Formula	Space group	Functional	Result
sylvanite (AgAuTe4)	-	rVV10	elastic stiffness coefficient c33 78.4 GPa; elastic stiffness coefficient c44 14.9 GPa; elastic stiffness coefficient c66 26.0 GPa
KInS2	C2/c, No. 15	DFT (LDA)	calculated band-gap energy 2.08 eV